Calculated properties

According to DFT (LDA), Ge-doped, O-deficient polar orthorhombic Pca2_1 ZrO₂ with Ge on 3.12% of cation sites and uncompensated vacancies on 1.56% of O sites (stress-free boundary conditions, one quasirandom Zr₃₁GeO₆₃ simulation cell, whole-cell polarization switching that swaps polar and spacer layers) (remark: not checked against measurements) has a ferroelectric switching barrier of 41.1 meV per formula unit, an energy difference between the reversed and initial states at fixed dopant positions of 19.6 meV per formula unit and a spontaneous polarization Ps (half the switched charge along c) of 51.8 μC/cm2. At the scalar-relativistic r²SCAN level, an isolated neutral Hf–Os atom pair (lowest state found, E_int/Vnn, with Vnn the nuclear repulsion energy) (remark: not checked against measurements; lacks spin-orbit coupling, which matters here) shows a screening function of the repulsive pair potential at 1.1 Å of 0.00217, a screening function of the repulsive pair potential at 1.2 Å of 0.00140, a screening function of the repulsive pair potential at 1.3 Å of 0.000869, a screening function of the repulsive pair potential at 1.4 Å of 0.000511, a screening function of the repulsive pair potential at 1.5 Å of 0.000268 and a screening function of the repulsive pair potential at 1.6 Å of 0.000106. According to r²SCAN+rVV10, a vacancy of Sb beside a vacancy of Sb in free-standing monolayer antimonene (buckled honeycomb) (remark: depends on the cell's size; not checked against measurements) has a neutral-state formation energy with the Sb chemical potential set to elemental solid Sb of 1.78 eV and a formation energy when neutral (with Sb from the monolayer itself) of 2.16 eV. According to transition-state theory on r²SCAN+rVV10, the reaction [C4H10N]* + MoCl5 → Cl* + [C4H10N]MoCl4 at a full inhibitor layer of butylamine (bound by BuNH2 → C4H10N* + ½ H2; 5.6 per nm²) on bare (100) face of TiN (cell footprint 1.78 nm², gas pressure set to 10 Pa) (remark: not checked against measurements; from a constrained structure, not a true saddle; in the adsorbed product the ligand only bridges to the surface; the adsorbed precursor is ionized, so this holds only at about one per cell; the separated products may be too high; the top may be a constrained point on the way into the layer; with estimated vibrations) has a log10 of the net rate per site in s⁻¹ at 250 °C, for this reaction in the absence of competing ones of 4.1, a log10 of the net rate per site in s⁻¹ at 400 °C, for this reaction in the absence of competing ones of 4.1 and a log10 of the net rate per site in s⁻¹ at 550 °C, for this reaction in the absence of competing ones of 4.0. According to DFT-HSE06, a hole-induced peroxide defect (self-trapped holes, net charge +2) in amorphous In-Ga-Zn oxide of atomic ratio In:Ga:Zn = 10:1:1 (on atoms at most a few Å from an O site at the VB maximum, starting bond distances to Zn/In/In = 1.99/2.00/2.05 Å) (remark: a learned potential made the glass; not checked against measurements, and a related check on crystals missed; one site in one model; includes a lasting rearrangement of the glass) has a charge-state transition level (0/2+) under the CBM of 1.27 eV and a charge-state transition level (0/2+) referenced to the VBM of 0.84 eV. At the B2GP-PLYP-D3(BJ)//ωB97X-D3(BJ) level, the gas-phase dissociative ionization e⁻ + CH2NHMe → CH2=NH⁺ + CH3 + 2 e⁻ (parent molecule: methylaminomethyl radical) (remark: not checked against measurements) shows a thermodynamic threshold (T = 0 K) of 10.65 eV. According to DFT-HSE06, Zn substituting for Si (Zn_Si) in low quartz (SiO₂) (μ_tot(q = -1) = 1 μB, μ_tot(q = -2) = 0 μB) (remark: such values missed their lab check) has an emission bandwidth at 0 K for electron capture by a center of charge -1 of 0.56 eV and an emission linewidth at 0 K for hole capture by the -2 charge state of 0.54 eV. At the r²SCAN-D4/SMD//B3LYP-D4 with no outer waters level, the ligand substitution reaction [Ir(NH₃)₃(H₂O)₃]³⁺ + NH₃ → [Ir(NH₃)₄(H₂O)₂]³⁺ + H₂O in water (remark: the same calculation in ωB97M-V/SMD missed its lab check; the method's mean absolute error on like measurements is 8.8 log units) shows a log10 of the stability constant at 25 °C of 12.0. At the r²SCAN+rVV10 level, C2H4 adsorbed on fluorinated monoclinic HfO2(-111), with 18.3 F per nm² (coverage 0.76 per nm², intact) (remark: the surface is metastable, as it has a lower form) shows a shortest non-bonded adsorbate C to surface Hf distance of 3.33 Å, a largest Δd(C-C) on adsorption of 0.007 Å and a largest C-H bond length change upon adsorption of 0.002 Å. At the r²SCAN-D4//ωB97X-D3(BJ) (ωB97X-V for some structures) level, the gas-phase oxidative addition Ru(cymene) + HI → RuH(cymene)I (cymene: p-cymene) (remark: the same calculation in ωB97M-V missed its lab check on transition metals' reaction enthalpies) shows a ΔH_rxn at 298 K of -303.4 kJ/mol. According to DD-r²SCAN, Rh substituting for Zr (Rh_Zr) in monoclinic ZrO₂ (μ_tot(q = +1) = 2 μB, μ_tot(q = 0) = 1 μB) (remark: the host also self-traps holes; such values missed their lab check) has an emission linewidth at 0 K for hole capture by the 0 charge state of 0.44 eV. According to DFT-HSE06, interstitial Ag in Si2ON2 [Cmc21] (remark: a lower state may be missing; the carriers may be the host's own; a further charge may be stable; this method missed its lab check) has a max. stable charge state q of 1 e and a lowest stable charge state q of -1 e.